r²SCAN + SOC run on germanium telluride (#63) finished: valence spin splitting = 0.00 meV, valence spin splitting coefficient α = 0.00 eV Å, conduction spin splitting = 0.00 meV, conduction spin splitting coefficient α = 0.00 eV Å
r2SCAN run on BiCuRuO5 (C2/c) finished: volume = 13.1 Å³ per atom